* La2WC2 [P4_2/mnm, #136]: r2SCAN meta-GGA shear modulus 63.2 GPa, modulus of elasticity 162 GPa, Poisson ratio (ν) 0.28, theoretical density 8.87 g cm⁻³, modulus of hydrostatic compression 121 GPa, universal anisotropy index A^U 0.24
* Hf3Fe2Ir [P4/mmm, #123]: r2SCAN meta-GGA L* 75, redness (a*) -1, CIELAB b* (+ yellow, − blue) 2, C*ab 2
* CsGdZnTe2Se [Cmcm, #63]: HSE06 hybrid DFT computed band gap Eg 2.1 eV
* Mg6PdIn2 [P-62m, #189]: r2SCAN meta-GGA ⟨V_Bader⟩(Mg) 8.0 Å^3, ⟨V_Bader⟩(Pd) 47.5 Å^3, ⟨V_Bader⟩(In) 47.0 Å^3
* NaHgCrCl6 [P-31c, #163]: r2SCAN+U+rVV10 shifted to the HSE06 gap long-wavelength limit of the optical refractive index n∞ 1.90, electronic dielectric constant 3.62, n(589 nm) 1.96, Δn(λ → ∞) 0.057, birefringence at 589 nm 0.065, V-number 22
* Y3Au4Ga4 [Immm, #71]: r2SCAN meta-GGA Au–Ga nearest-neighbor distance 2.53 angstrom, Y–Au nearest-neighbor distance 3.12 angstrom
* Na2CdPt2O6 [C2/m, #12]: r2SCAN meta-GGA E above hull 36 meV/atom, E_coh 4.00 eV per atom, theoretical density 7.66 g cm⁻³, ΔEf with SOC -1.139 eV per atom
* La4SbNSe2 [Cmcm, #63]: r2SCAN+rVV10 La–N nearest-neighbor distance 2.29 angstrom, La–Se nearest-neighbor distance 3.01 angstrom, La–Sb nearest-neighbor distance 3.34 angstrom